Simulation summary

| Formula | Space group | System | Theory | Remark | Result |
|---|---|---|---|---|---|
| kesterite-type CZTS | - | - | DFT-HSE06 | - | calculated band gap 1.3 eV |
| Re2O4Cl5 | P1 | -0.75% isotropic strain within the (001) plane | r²SCAN+rVV10 | doubtful | hole mass (harmonic mean over directions) 5.463 m_e |
| CoCuCsF5 | C2/c | - | DFT-r2SCAN | - | largest spin moment on one atom 2.770 μB |
| ScGe2SbS5 | P3m1 | - | rev-vdW-DF2 | - | calculated band gap 0.8 eV |
| zinc-blende indium phosphide | - | +0.75% [110] uniaxial strain | Vashishta (force field) | - | energy relative to the unstrained cell 0.366 meV/atom; uniaxial stress, positive in tension 0.619 GPa |
| Sr2GaNbO6 | P4/mmm | +2.4% shear strain between [100] and [001] | PET-OMat-S (machine-learned potential) | - | energy relative to the unstrained cell 1.964 meV/atom; shear stress 2.016 GPa |
| GaInPAs | R3m | +0.5% isotropic strain within the (0001) plane | DFT-HSE06 | - | calculated smallest direct gap 0.699 eV |
| CuAuNa2O4 | Amm2 | - | LDA+U | - | volume 13 Å³ per atom |